Computed values

α-cristobalite SiO2(101) with a single-silanol density of 4.9 nm⁻², band of the O-H stretch of OH bonded to Hf (the higher in wavenumber of 2 such; one mode per cell) at the reacting site after the step Hf-O-H* + SiMe3(NMe2) → Hf-O-SiMe3* + HNMe2 (earlier: HfCl4 binds at O-H and loses Cl as HCl, then H2O replaces the grafted group's Cl with OH, releasing HCl (three times)), 1.6 nm² cell by r²SCAN+rVV10 (remark: not checked against measurements; the product may have lower forms) → IR intensity per cell with the field normal to the surface 2.3 km/mol